DFT results

1. Ta2RuNiSn2 (I-42d): MACE-MPA-0 (machine-learned potential) volume 18.8 Å3/atom